At the r2SCAN level, orthorhombic NbPt4V (space group Pmmm) shows a magnetization M of 0.0 Bohr magnetons per atom.
According to r2SCAN+U+rVV10, monoclinic AgCoCu2F8 (space group C2) has an Ag 4d electron count per atom (filled states) of 9.3, an occupied Ag 4d band center relative to the valence band maximum of -2.76 eV, a Cu 3d electron count per atom (filled states) of 9.1, an occupied Cu 3d band center relative to the valence band maximum of -3.73 eV, a Co 3d electron count per atom (filled states) of 7.1 and an occupied Co 3d band center relative to the valence band maximum of -2.13 eV.
According to r2SCAN, orthorhombic CuRaS3Sc (space group Cmcm) has an average net Bader charge per Ra atom of 1.52 e, an average net Bader charge per Cu atom of 0.44 e, an average net Bader charge per Sc atom of 1.87 e and an average net Bader charge per S atom of -1.28 e.
At the r2SCAN+U level, tetragonal F2InMoO (space group P4/mmm) shows an electron DOS effective mass of 0.43 m_e, a NC (300 K) of 7.1e+18 cm⁻³, an energy offset of the next same-spin conduction band of 1.27 eV, a hole effective mass mh* of 1.2 m_e, a DOS effective mass m*_DOS (holes) of 3.8 m_e and an effective DOS Nv (T = 300 K) of 1.8e+20 cm⁻³.
According to r2SCAN+rVV10 shifted to the HSE06 gap, CsZn2NpCl8 (space group R-3) has an ordinary refractive index at 589 nm of 1.73 and a refractive index along the c axis at 589 nm of 1.77.
According to r2SCAN+rVV10, tetragonal InSb2Zn (space group I-42d) has a Fermi-level density of states g(EF) in the presence of SOC of 0.51 per eV per atom.
According to r2SCAN, monoclinic F10PaRb4 (space group C2/m) has a shortest F–F bond length of 2.00 Å, a NN Pa–F separation of 2.21 Å and a NN Rb–F separation of 2.73 Å.
At the r2SCAN level, hexagonal ErMn6Sn6 (space group P6/mmm) shows an abs(ms) on Mn (SOC, no 4f moments) of 3.58 μB and a total ms (with SOC, excl. 4f) of 0.07 μB per formula unit.
At the r2SCAN level, tetragonal CoCuZr2 (space group P4/mmm) shows a lightness (L*) of 72, an a* (CIELAB colour) of 3, a b* (CIELAB color) of 3 and a CIELAB chroma C* of 5.
At the r2SCAN level, orthorhombic Mg2Pt2Sc (space group Pmmn) shows a scandium electric field gradient (Vzz) of 1.77 ×10²¹ V/m², an EFG asymmetry (Sc) of 0.95, a size of the Sc NMR quadrupolar coupling CQ of 9.41 MHz and a highest zero-field quadrupole resonance frequency of the Sc nuclei of 1.82 MHz.
At the r2SCAN+U level, triclinic Fe4Li8O11 (space group P1) shows an effective mass of holes in a direction inclined at 12° to [1−10] of 24 m_e and a mh at 19° to [001] of 37 m_e.
At the r2SCAN level, monoclinic Co2In5Sc2Zr2 (space group P2/m) shows a K0 of 86 GPa.
According to r2SCAN, orthorhombic GeMnYb (space group Pnma) has an average atomic basin volume of ytterbium from Bader analysis of 16.8 Å^3, an average atomic basin volume of manganese from Bader analysis of 16.2 Å^3 and an average atomic basin volume of germanium from Bader analysis of 27.1 Å^3.
According to r2SCAN shifted to the HSE06 gap + SOC, orthorhombic CsO6PaU (space group Imma) has a n (E ∥ a, λ = 589 nm) of 1.97, a nb(589 nm) of 1.98 and a refractive index along the c axis at 589 nm of 1.97.
At the r2SCAN+U level, hexagonal Mo3O8Zn2 (space group P63mc) shows a molybdenum electric field gradient (Vzz) of -8.06 ×10²¹ V/m², an EFG asymmetry (Mo) of 0.55, a size of the Mo NMR quadrupolar coupling CQ of 4.29 MHz and a highest zero-field quadrupole resonance frequency of the Mo nuclei of 1.22 MHz.
At the r2SCAN+rVV10 level, tetragonal Te2Yb (space group P4/nmm) shows a centroid of the occupied Te 5p PDOS (EF = 0) of -2.64 eV.
According to r2SCAN, Si (space group Ia-3) has an enthalpy of formation of 0.2 eV per atom.
According to HSE06, rhombohedral InSbSeSn (space group R3m) has a computed E_gap of 0.0 eV.
According to r2SCAN+rVV10, monoclinic GePtS4 (space group C2/m) has an in-plane me* of 0.50 m_e, an electron DOS effective mass of 2.1 m_e, a NC (300 K) of 7.6e+19 cm⁻³, an energy separation to the next conduction band of 0.96 eV, a hole effective mass mh* of 0.79 m_e and an in-plane hole effective mass of 0.95 m_e.
At the r2SCAN+U level, monoclinic Cr3NiO16P4 (space group Pm) shows an electron effective mass m* of 6.90 m_e.
At the r2SCAN level, NbMnRu2 (space group Fm-3m) shows a magnetization M of 0.0 Bohr magnetons per atom.
At the r2SCAN level, hexagonal Al3RhSc2 (space group P63/mmc) shows a mean Sc spin magnetic moment including the spin polarization it induces of 0.16 μB.
At the r2SCAN+U level, cubic Mn7O12Y (space group Im-3) shows an ε2^inter(3 eV) of 1.9 and an ε2^inter(5 eV) of 4.9.
At the r2SCAN level, MoPdPt6 (space group P4/mmm) shows a ρλ figure of merit along the worst transport axis of 25.5 ×10⁻¹⁶ Ω m².